Computed values

Within SCAN, rutile MnF2 (space group P42/mnm) is found to have a heat of formation of -2.85 eV/atom. As measured, it has a formation enthalpy of -190 kcal/mol (298 K).

Within LAK, ottemannite tin sesquisulfide is found to have a heat of formation of -0.46 eV/atom. When it is measured, the formation enthalpy is -63 kcal/mol (298 K).